Crystal, System, Functional, Remark, "Permeation energy barrier ΔE_perm (top of the easiest pathway through the glass, with the free gas as zero) [eV]", Ea for diffusion (highest transition state on the easiest route through the glass vs. the most stable site) [eV]
hydrogenated a-SiCN containing 39 atom % H (Si36N22C28H54 supercell), "one NO molecule, at the bottleneck of one cell, ring of 13 Si, 10 C and 3 N atoms, centered 1.89 Å from the nearest atom of the unperturbed glass, shortest contact N–H 2.14 Å", PBE0-D3(BJ) on r²SCAN+rVV10 geometries, not checked against measurements; the glass is a bond-switching model; the search can miss sites where the gas takes an electron or reacts, 0.34, 0.63